Simulation summary

wurtzite AlN [P63mc], interstitial N next to interstitial N, charge +2, Cs symmetry, atom: the other of the defect's two N, with 2 N and 1 Al as neighbours | r²SCAN | on-site force constant along the stiffest axis (all other atoms fixed) 64.2 eV/Å² | intermediate principal value of the onsite force-constant tensor Φ_ii (all other atoms clamped) 49.8 eV/Å² | on-site force constant along the softest direction (all other atoms fixed) 11.0 eV/Å²
amorphous Al2O3 on amorphous SiO2, O atom (bonded to 1 Si at 1.68 Å and 2 Al at 1.89 to 1.91 Å; 2.6 Å from the defect's centre; 0.2 Å into the amorphous SiO2 from the interface) at an O vacancy with added H (charge +1; 1.1 Å into the amorphous Al2O3 from the interface) in a stack | HSE06 ΔSCF (remark: atoms' shifts narrowly missed their lab check; one small model of the interface) | O 1s binding energy shift with respect to the same atom without the defect 1.02 eV
SiH3(NMe2) adsorbed on α-cristobalite SiO2(101) with 4.9 Si-H per nm², coverage 0.61 per nm², intact | r2SCAN+rVV10 | substrate deformation energy E_def,sub 0.02 eV | adsorbate contribution to the deformation energy 0.00 eV | E_int between the deformed adsorbate and surface -0.35 eV | E_ads,nl (nonlocal dispersion part of the adsorption energy) -0.24 eV
reaction Rh(EtCp)(CO)2* → Rh(CO)2* + (EtCp)* on Rh(111) precovered with 7.6 CO per nm², 1.57 nm² cell | rev-vdW-DF2 (remark: this method missed its lab check on clean surfaces' barriers; only an estimate, as no saddle converged) | energy barrier for the surface reaction from the adsorbed initial state 2.97 eV | ΔΔE_TS (covered − clean, each vs. gas phase) 3.07 eV
clean (110) surface of GaSb, etch step (*Cl)(*SbCl)GaCl2 → the surface without it + GaCl3(g) (GaCl3 leaving; once the site has reacted with 3 Cl2), 1.58 nm² cell | r2SCAN+rVV10 (remark: other bonds change too) | ΔE_ZPE for the reaction to the separated products -0.02 eV
a rearranged form of hydroxylated tetragonal SrTiO3(001), SrO-ended, with OH that bridge two Sr and lattice OH, after adsorbing 1.7 HF per nm², 1.21 nm² cell | r2SCAN+rVV10 | valence band maximum of the slab's upper half relative to vacuum -5.60 eV | lowest empty level of the top half of the slab, measured from vacuum -3.00 eV
monoclinic ZrO2 [P21/c], C on O's site next to Sc on Zr's site, charge 0, spin 1/2, on the O site with 3 Zr at a mean 2.09 Å, about C1 symmetry, nucleus: Sc with 6 O at 2.07 to 2.26 Å and 1 C at 2.30 Å, part of the defect, 2.3 Å from the atom with the most spin | DD-PBE0 on HSE06 geometries (remark: transition-metal guests' couplings missed their lab check; this charge is never the stable one) | a_iso(⁴⁵Sc) 1.22 MHz | b(⁴⁵Sc) (where A_∥ = a + 2b) 8.05 MHz
hydroxylated bixbyite In2O3(111), with 3.4 bridging OH per nm², Ga atom (in C2H6Ga; bonded to 2 C, and to 2 O of the surface) of the adsorbed product of the step O-H* + GaMe3 → O-GaMe2* + CH4, coverage 0.56 per nm² | PBEsol ΔSCF on r2SCAN+rVV10 geometries (remark: not checked against measurements; the product may have lower forms) | Ga 2p3/2 binding energy shift relative to Ga bonded to 3 C in gas-phase trimethylgallium -2.12 eV
In_5 on clean TaC(100), unreacted with the surface | RPBE (remark: the same calculation in r2SCAN+rVV10 missed its lab check) | energy of the non-flat (heaped or upright) geometry referenced to the flat-lying geometry 0.22 eV
NbSi2 [P6222], dissolved V, rich limits set by the pure elements or spontaneous vacancies, ignoring other compounds | PBEsol on r2SCAN geometries (remark: not checked against measurements) | Q_int (equilibrium, Nb-rich, from the most stable site) 4.05 eV | Q_int (equilibrium, Si-rich, from the most stable site) 6.02 eV
alpha-Ga2O3, palladium in an interstitial position (Pd_i) | r2SCAN with HSE06 band edges (remark: a further charge may be stable; a lower state may be missing) | highest stable defect charge state 4 e | lowest charge state that is stable 0.00 e
sinoite (Si2N2O), defect pair of an aluminum-for-silicon substitution and an aluminum-for-silicon substitution (Al_Si–Al_Si), in its lowest form at each charge | HSE06 (remark: the supercell may bias an open shell's anisotropy; not checked against measurements) | lowest principal value of the force dipole tensor at defect charge q = +1, Fermi level at the top of the valence band (positive when it dilates the crystal) 5.8 eV | P_2 (principal elastic dipole components ordered P_1 ≤ P_2 ≤ P_3, positive = expansive), q = +1, E_F = E_VBM 11.1 eV | largest principal value of the elastic dipole tensor in charge state +1 with the Fermi level at the VBM (positive for lattice expansion) 14.3 eV